IrBiSe [P21/c], (010) surface plane, 9.5 Å film / r2SCAN / surface energy 1.06 J/m²